Calculated properties

## amorphous Si3N4 with 4.3 NH2 and 4.3 NH per nm², reaction [C6H4S]H* + RuO4 → [C6H4S]ORuO2(OH)* at a full inhibitor layer of benzenethiol (bound by PhSH + NH2* → C6H5S* + NH3; 3.4 per nm²), 1.16 nm² cell, gas at 10 Pa
transition-state theory on r²SCAN+rVV10 results
remark: not checked against measurements; its edge-sharing tetrahedra may be unusually reactive; one patch of a glass that a learned potential made; the slab has a lower form; with estimated vibrations
activation energy of the reaction from the adsorbed state, from the local Arrhenius slope at 250 °C: 0.70 eV
log10 of the pre-exponential factor for the reaction from the adsorbed state in s⁻¹ at 250 °C: 12.0
log10 of the forward rate constant from the adsorbed state (s⁻¹) at 250 °C: 5.2
lg(k_rev/s⁻¹), T = 250 °C: -5.8
log10 γ (γ = reaction probability per collision) at 250 °C: -7.6

## amorphous In-Ga-Zn oxide (In:Ga:Zn = 4:1:1), O atom (bonded to 2 In and 2 Ga; 3.16 Å from the defect) at an O vacancy (charge +2; the missing O was bonded to 2 In and 2 Ga; nearest metals Ga at 2.2 Å, In at 2.3 Å, In at 2.5 Å, Ga at 2.8 Å and Zn at 3.3 Å)
r²SCAN results
remark: not checked against measurements; a learned potential made the glass; includes a lasting rearrangement of the glass; without the cell's charged background, about 0.2 eV higher per unit of positive charge; with the core hole its sign may differ
initial-state O 1s core-level binding energy shift relative to the O average in the defect-free film: 0.52 eV
initial-state ΔBE(O 1s) vs. the same atom without the defect: 0.12 eV

## amorphous indium gallium zinc oxide with an atomic ratio of In:Ga:Zn = 2:1:1, In atom (bonded to 6 O at 2.09 to 2.34 Å), sample 3, generated by quenching, no defect introduced
r²SCAN with semicore states results
remark: such values missed their lab check, which had only other elements; a learned potential made the glass
¹¹⁵In quadrupolar coupling constant C_Q: -276 MHz

## TiCp(NMe2)3 adsorbed on bare C54-TiSi2(001), molecular adsorption, coverage 0.64 nm⁻²
optB88-vdW results
remark: not checked against measurements; the thin slab distorts; the surface is metastable, as it has a lower form
binding energy to the surface (negative if bound): -1.50 eV

## MoO(OH)F2/Mo(110)
rev-vdW-DF2 results
sum of net atomic Bader charges over the adsorbate: -1.67 e
Δφ on adsorption at 1.12 nm² per adsorbate: 0.30 eV
largest harmonic frequency of the adsorbed species: 3542 1/cm

## a free-standing (101) film of 5 cation layers cut from tetragonal (P42/nmc) ZrO2, indexed on a 3.6 × 3.6 × 5.2 Å cell, with 3 NH3 taken up on each face per 45 Å² cell
one-shot HSE06 on r²SCAN+rVV10 orbitals and geometries results
remark: not checked against measurements; it may have no barrier to the lower form; sensitive to the arrangement of H; only metastable; the k-mesh can miss a band edge
average ionization potential of the two surfaces: 5.26 eV
χ (mean of both faces): 0.66 eV
calculated VBM–CBM gap (counting any surface states): 4.60 eV

## amorphous indium gallium oxide with an atomic In:Ga ratio of 1:1, O atom (bonded to 3 In and 1 Ga; 2.71 Å from the defect) at an O vacancy holding one H (charge -1; as H on metal; the missing O was bonded to 3 In; nearest metals In at 1.7 Å, In at 1.9 Å, In at 2.4 Å, Ga at 3.4 Å and In at 3.4 Å)
r²SCAN results
remark: such values missed their lab check; a learned potential made the glass; metals trap two of the electrons, and in HSE06 such forms are almost never as stable as charge +1
¹⁷O QCC (C_Q): -2.53 MHz
η_Q: 0.66

## gaseous BCl2(OPh), name: dichloro(phenoxy)borane
r²SCAN-D4//ωB97X-D3(BJ) results
remark: not checked against measurements
vertical ionisation energy (VIE): 9.06 eV
AIE: 8.62 eV
adiabatic electron affinity EA_ad: 0.35 eV
anion VDE: 1.79 eV